DFT results

ωB97M-V//ωB97X-D3(BJ) run on gaseous C6HF4 (SMILES Fc1[c]c(F)c(F)cc1F) (remark: not checked against measurements) finished: adiabatic electron affinity = 3.02 eV
ωB97M-V//ωB97X-D3(BJ) run on gaseous SiH2MeCl, name: chloro(methyl)silane (remark: the ion is at best metastable) finished: adiabatic electron affinity = -0.59 eV
ωB97M-V//ωB97X-D3(BJ) run on gaseous GeCl2(OAc), name: (acetato)dichlorogermanium (remark: not checked against measurements) finished: adiabatic electron affinity = 3.76 eV
CCSD(T)//ωB97X-D3(BJ) run on gaseous AlMe2Br, name: bromodimethylaluminium (remark: not checked against measurements) finished: adiabatic electron affinity = 0.46 eV, anion vertical detachment energy = 1.40 eV
ωB97M-V//ωB97X-D3(BJ) run on gaseous LaCl2(C2H4), name: dichloro(ethylene)lanthanum (remark: not checked against measurements) finished: adiabatic electron affinity = 1.68 eV
ωB97M-V//ωB97X-D3(BJ) run on gaseous TaCl2(OtBu), name: (tert-butoxo)dichlorotantalum (remark: not checked against measurements; spin-contaminated) finished: adiabatic electron affinity = 0.73 eV
ωB97M-V//ωB97X-D3(BJ) run on gaseous ZnEt(OiPr), name: ethyl(isopropoxo)zinc (remark: not checked against measurements; the ion is at best metastable) finished: adiabatic electron affinity = -0.12 eV, anion vertical detachment energy = 0.80 eV
ωB97M-V//ωB97X-D3(BJ) run on gaseous MoPhCl5, name: pentachloro(phenyl)molybdenum (remark: not checked against measurements; far from the other functionals) finished: adiabatic electron affinity = 4.63 eV, anion vertical detachment energy = 4.88 eV
ωB97M-V//ωB97X-D3(BJ) run on gaseous Mg(OSiMe3), name: (trimethylsiloxo)magnesium (remark: not checked against measurements) finished: adiabatic electron affinity = 1.47 eV
CCSD(T)//ωB97X-D3(BJ) run on gaseous ZrClI, name: chloroiodozirconium (remark: not checked against measurements; a ground state's spin is unsure) finished: adiabatic electron affinity = 1.66 eV
ωB97M-V//ωB97X-D3(BJ) run on gaseous Fe(Me-amd), name: (N,N'-dimethylacetamidinato)iron (remark: not checked against measurements; a ground state's spin is unsure) finished: adiabatic electron affinity = 0.52 eV
CCSD(T)//ωB97X-D3(BJ) run on gaseous NEt, name: ethylnitrene (remark: spin-contaminated) finished: adiabatic electron affinity = 0.21 eV
ωB97M-V//ωB97X-D3(BJ) run on gaseous SiEt(NMe2), name: (dimethylamido)(ethyl)silicon (remark: not checked against measurements; more diffuse functions might bind the anion more; the ion is at best metastable) finished: adiabatic electron affinity = -0.18 eV, anion vertical detachment energy = 0.15 eV
CCSD(T)//ωB97X-D3(BJ) run on gaseous GaMe2(OH), name: hydroxodimethylgallium (remark: not checked against measurements; the ion is at best metastable) finished: adiabatic electron affinity = -0.06 eV, anion vertical detachment energy = 0.79 eV
ωB97M-V//ωB97X-D3(BJ) run on gaseous As(SiMe3)Cl, name: chloro(trimethylsilyl)arsenic (remark: not checked against measurements) finished: adiabatic electron affinity = 1.76 eV
r2SCAN-D4//ωB97X-D3(BJ) run on gaseous ZrMeCl2, name: dichloro(methyl)zirconium (remark: not checked against measurements; a ground state's spin is unsure) finished: adiabatic electron affinity = 1.01 eV, anion vertical detachment energy = 1.07 eV
B2GP-PLYP-D3(BJ)//ωB97X-D3(BJ) run on gaseous TeH(SiMe3), name: hydrido(trimethylsilyl)tellurium (remark: not checked against measurements; the ion is at best metastable) finished: adiabatic electron affinity = -0.26 eV, anion vertical detachment energy = 1.37 eV
CCSD(T)//ωB97X-D3(BJ) run on gaseous C2F4, name: tetrafluoroethylene (remark: the ion is at best metastable) finished: adiabatic electron affinity = -0.09 eV
r2SCAN-D4//ωB97X-D3(BJ) run on gaseous SiMe2(nBu), name: butyldimethylsilicon (remark: this method's mean absolute error is over its lab check's limit) finished: adiabatic electron affinity = 0.77 eV
ωB97M-V//ωB97X-D3(BJ) run on gaseous MoO(acac)2, name: bis(acetylacetonato)oxomolybdenum (remark: not checked against measurements; a ground state's spin is unsure) finished: adiabatic electron affinity = 0.27 eV, anion vertical detachment energy = 1.50 eV
ωB97M-V//ωB97X-D3(BJ) run on gaseous BMe2I, name: iododimethylborane (remark: not checked against measurements; the ion is at best metastable) finished: adiabatic electron affinity = -0.04 eV, anion vertical detachment energy = 0.83 eV
CCSD(T)//ωB97X-D3(BJ) run on gaseous Zn(NH2)2, name: diamidozinc (remark: not checked against measurements; the ion is at best metastable) finished: adiabatic electron affinity = -0.29 eV, anion vertical detachment energy = 0.47 eV
CCSD(T)//ωB97X-D3(BJ) run on gaseous GaH3(OMe2), name: (dimethyl ether)trihydridogallium (remark: not checked against measurements; the ion is at best metastable; a dipole-bound anion wouldn't show in this basis) finished: EA (adiabatic, anion made up of loosely associated fragments) = -0.18 eV
ωB97M-V//ωB97X-D3(BJ) run on gaseous TaFCl3, name: trichlorofluorotantalum (remark: not checked against measurements; spin-contaminated) finished: adiabatic electron affinity = 1.99 eV, anion vertical detachment energy = 2.93 eV
ωB97M-V//ωB97X-D3(BJ) run on gaseous CH3CH2CH2CHSH (remark: not checked against measurements) finished: adiabatic electron affinity = 0.61 eV
r2SCAN-D4//ωB97X-D3(BJ) run on gaseous SF2Cl, name: chlorodifluorosulfur (remark: this method's mean absolute error is over its lab check's limit) finished: adiabatic electron affinity = 3.19 eV
ωB97M-V//ωB97X-D3(BJ) run on gaseous SiMeF(NHSiMe3), name: fluoro(methyl)(trimethylsilylamido)silicon (remark: not checked against measurements) finished: adiabatic electron affinity = 1.44 eV
CCSD(T)//ωB97X-D3(BJ) run on gaseous SeH(SiMe3), name: hydrido(trimethylsilyl)selenium (remark: not checked against measurements; the ion is at best metastable) finished: EA (adiabatic, anion made up of loosely associated fragments) = -0.54 eV, vertical electron detachment energy of the weakly bound anionic fragment complex = 1.45 eV
B2GP-PLYP-D3(BJ)//ωB97X-D3(BJ) run on gaseous CdH2, name: cadmium dihydride (remark: not checked against measurements; the ion is at best metastable) finished: adiabatic electron affinity = -0.26 eV, anion vertical detachment energy = 0.23 eV
ωB97M-V//ωB97X-D3(BJ) run on gaseous ZnMe(OMe), name: methoxo(methyl)zinc (remark: not checked against measurements; the ion is at best metastable) finished: adiabatic electron affinity = -0.17 eV, anion vertical detachment energy = 0.63 eV
ωB97M-V//ωB97X-D3(BJ) run on gaseous TiCl2(acac), name: (acetylacetonato)dichlorotitanium (remark: not checked against measurements; a ground state's spin is unsure; spin-contaminated) finished: adiabatic electron affinity = 1.44 eV
CCSD(T)//ωB97X-D3(BJ) run on gaseous BFBr2, name: dibromofluoroborane (remark: not checked against measurements) finished: adiabatic electron affinity = 0.50 eV, anion vertical detachment energy = 1.92 eV